gaseous Rh(CH3N(CH3)NH)F5 | ωB97X-D3(BJ) (remark: a species has a lower, rearranged form) | dipole moment: 16.68 D